First-principles data

- Na5Sn2Bi [P4/mmm]: r2SCAN+rVV10 contrast of the reflectance between polarisations at 1550 nm 48 points